Simulation summary

vdW-DF2 gives rhombohedral Pb₃Ge₁₂Si [No. 160] (remark: doubtful: it includes the strain energy of another functional's geometry) a formation enthalpy of 0.24 eV per atom.
r2SCAN gives Heusler SnCo₂Zr [No. 225] a formation enthalpy of -0.43 eV per atom.
rev-vdW-DF2 gives SnTiSSe3 [Pm] a formation enthalpy of -0.75 eV per atom.
OFR2 predicts that tetragonal Ti₂Co₄GeAl [No. 123] (remark: doubtful: it includes the strain energy of another functional's geometry) has a formation enthalpy of -0.48 eV per atom.
HSE06 gives Sn4SSe2Te [P4/mmm] (remark: doubtful: it includes the strain energy of another functional's geometry) a formation enthalpy of -0.32 eV per atom.
r2SCAN predicts that monoclinic Hf₃ZrSi₃Ge [No. 6] has a formation enthalpy of -0.84 eV per atom.
r2SCAN predicts that hexagonal TiCuLa₃Se₇ [No. 173] has a formation enthalpy of -1.84 eV per atom.
TM predicts that monoclinic Re₂Ta₂S₆TeSe [No. 8] (remark: doubtful: it includes the strain energy of another functional's geometry) has a formation enthalpy of -0.74 eV per atom.
MACE-MPA-0 (machine-learned potential) gives Sn2In2Te5 [P3m1] (P3m1 order with 21% unlike pairs) (remark: doubtful: it includes the strain energy of another functional's geometry) a formation enthalpy of -0.29 eV per atom.
MS-B86bl predicts that trigonal AlIn₃NAs₃ [No. 156] has a formation enthalpy of -0.05 eV per atom.
HSE06 gives cubic W₄ZrHf [No. 216] a formation enthalpy of -0.14 eV per atom.
mBEEF gives LaNiO2 [P4/mmm] (remark: doubtful) a formation enthalpy of -2.45 eV per atom.
RPA@r2SCAN predicts that orthorhombic SiSe [No. 36] has a formation enthalpy of -0.35 eV per atom.
LDA gives cubic AgNi₄La [No. 216] a formation enthalpy of -0.20 eV per atom.
MS-B86bl predicts that tetragonal FeHgC₄N₄S₄ [No. 82] (remark: doubtful: it includes the strain energy of another functional's geometry) has a formation enthalpy of 0.25 eV per atom.
r2SCAN predicts that cubic TaBiMgBaO₆ [No. 216] has a formation enthalpy of -2.64 eV per atom.
OFR2 gives Ta2W5 [R-3m] a formation enthalpy of -0.10 eV per atom.
MACE-MPA-0 (machine-learned potential) predicts that Co2Pd5Cu [I4/mmm] has a formation enthalpy of 0.05 eV per atom.
vdW-DF predicts that orthorhombic NiCoTa [No. 63] (remark: doubtful: it includes the strain energy of another functional's geometry) has a formation enthalpy of -0.23 eV per atom.
HSE06 gives orthorhombic Au₄Li [No. 71] (remark: doubtful: it includes the strain energy of another functional's geometry) a formation enthalpy of -0.23 eV per atom.
HSE06 gives orthorhombic Zn₄MgO₅ [No. 71] (remark: doubtful: it includes the strain energy of another functional's geometry) a formation enthalpy of -1.71 eV per atom.
LDA predicts that Sn2CdO3 [Pmn21] (remark: doubtful: it includes the strain energy of another functional's geometry) has a formation enthalpy of -1.20 eV per atom.
HSE06 gives tetragonal HgLi₃Ir₈Ge₄ [No. 139] a formation enthalpy of -0.23 eV per atom.
rVV10 gives monoclinic C₄H₄N₈ [No. 14] a formation enthalpy of 0.33 eV per atom.